{"compound": "Ga3PtSr", "space_group": "Cmcm, No. 63", "method": "r2SCAN", "Fermi-level DOS including spin-orbit effects [per eV per atom]": 0.26}